With DFT (r2SCAN), we obtain for an In atom (with a share of the trapped electrons; neighbours O at 2.18, 2.20, 2.29, 2.33 and 2.41 Å; nearest metal In at 3.11 Å; 1.89 Å from the defect) at an O vacancy with one H 2.6 Å away (charge -1; as H on metal; the missing O was bonded to 2 In and 1 Zn; the metals nearest to the vacant site are In at 1.5 Å, In at 1.9 Å, Zn at 3.3 Å, Zn at 3.4 Å and Zn at 3.5 Å) in a-InGaZnO$_4$ at a low density of 5.53 g/cm³ (remark: a learned potential made the glass; the structure isn't a minimum in HSE06; metals trap two of the electrons, and in HSE06 such forms are almost never as stable as charge +1) an additional s electron count in the atom's sphere compared with its defect-free value of 0.07.
Calculations on an In atom (with a share of the trapped electrons; neighbours O at 2.05, 2.09, 2.15 and 2.23 Å; nearest metal In at 2.91 Å; 2.16 Å from the defect) at an O vacancy with one H 2.6 Å away (charge -1; as H on metal; the missing O was bonded to 3 In and 1 Ga; the metals nearest to the vacant site are In at 1.7 Å, Ga at 2.2 Å, In at 2.2 Å, Ga at 2.5 Å and Ga at 3.5 Å) in a-In-Ga-O (cation ratio In:Ga = 2:1) with DFT (r2SCAN) (remark: a learned potential made the glass; metals trap two of the electrons, and in HSE06 such forms are almost never as stable as charge +1) yield an additional s electron count in the atom's sphere compared with its defect-free value of 0.05.